DFT results

HfPtSi2 (No. 63) / r2SCAN / Fermi-level density of states 0.15 per eV per atom